Calculated properties

We ran rev-vdW-DF2 on the reaction Mo((CH3)3CN)2(N(CH3)2)2* → Mo((CH3)3CN)(N(CH3)2)2* + (CH3)3CN* on Mo(110) precovered with 14.3 Zn per nm² (1.75 nm² cell) and found that its Mo-N distance in the transition state (breaking bond) is 2.95 Å, its magnitude of the transition state's imaginary frequency (rigid slab) is 143 cm-1, its net Bader charge on the adsorbate in the transition state is -1.11 e and its zero-point correction to the forward barrier is -0.04 eV.